First-principles data

Task: estimate the r2SCAN meta-GGA result for PtIrNiV (space group Pmmm).
Answer: N(E) within ~0.2 eV of EF 0.761 states/eV per atom, Fermi velocity averaged over the Fermi surface 3.522 10⁵ m/s, spin polarization around the Fermi energy 15.83 % and maximum spin magnetic moment on a single atom 0.865 μ_B

Q: What does GW (G₀W₀@HSE06) give for B2AsSb (space group P-4m2) (applied [100]–[001] shear of +1.5%)?
A: The calculated lowest direct bandgap is 1.575 eV.

Task: estimate the HSE06 hybrid DFT result for MgSc2ZrO (space group P4/mmm).
Answer: N(E) within ~0.4 eV of EF 0.503 states/eV per atom

Task: estimate the r2SCAN meta-GGA result for RuMn (space group R-3m) (on the lattice of NiMn).
Answer: lowest ω_opt(Γ) (< 0 if imaginary) -111.6 cm^-1

Q: What does HSE06 hybrid DFT give for GaTi2N (space group R-3m) (external pressure of 20 GPa)?
A: The calculated electronic band gap is 0.00 eV.

Q: What does PET-MAD-S 1.6 (machine-learned potential) give for AgZnSn (space group P63mc) (remark: without LO-TO splitting)?
A: The ω_max(Γ) is 173 cm^-1.

Task: estimate the r2SCAN meta-GGA result for LaLuCu2O2Se2 (space group P4mm) (+1% biaxial strain in the (100) plane).
Answer: c 8.861 Å, ρ_calc 7.614 g cm⁻³, average nearest-neighbor distance ⟨dNN⟩ 2.373 Å, shortest center-to-vertex distance in the Lu coordination polyhedron 2.200 Å, distance from Lu to its farthest first-shell neighbor 2.221 Å and strain perpendicular to the (100) plane -0.591 %

Q: What does AM05 give for YAlSbAsO8 (space group I-4m2)?
A: The orientationally averaged effective hole mass (harmonic average) is 1.583 m_e.

Task: estimate the r2SCAN meta-GGA result for RhLiNa2Cl6 (space group R3) (under uniaxial strain of +1.6% in the [0001] direction).
Answer: lowest ω_opt(Γ) (< 0 if imaginary) 67.32 cm^-1, mean clamped-ion dielectric constant 2.920, long-wavelength refractive index n∞ averaged over polarisation directions 1.709 and signed birefringence (nε − nω) -0.124

Task: estimate the PET-OMat-S (machine-learned potential) result for InZrHf (space group P4/nmm) (-1.2% equibiaxial strain in (110)).
Answer: V/N 23.0 Å3/atom

Task: estimate the HSE06 hybrid DFT result for NiCaSi2 (space group R-3m).
Answer: V/N 17.5 Å3/atom

Q: What does HSE06+BSE give for NaH2N (space group P-421m) (-1.5% biaxial strain in the (001) plane)?
A: The binding energy of the lowest zero-momentum exciton is 0.873 eV, the first bright exciton energy EX is 3.223 eV and the 589 nm refractive index with excitonic contributions included is 1.846.

Task: estimate the r2SCAN meta-GGA result for MoGeO2 (space group R-3m) (under uniaxial strain of -2% in the [11-20] direction) (remark: without LO-TO splitting).
Answer: ω_max(Γ) 583 cm^-1

Task: estimate the DFT (PBEsol) result for InTl3K2Br6 (space group C2) (+0.5% equibiaxial strain in (001)).
Answer: strain-induced change in total energy 0.091 meV atom⁻¹ and average in-plane stress (tensile positive) 0.083 GPa

Q: What does SOGGA give for MgSc2 (space group Cmcm)?
A: The N(E) within ~0.2 eV of EF is 1.385 states/eV per atom.

Q: What does r2SCAN meta-GGA give for MgBa3O (space group Pm-3m)?
A: The λep is 0.565 and the mean free path le of conduction electrons at 300 K is 4.004 nm.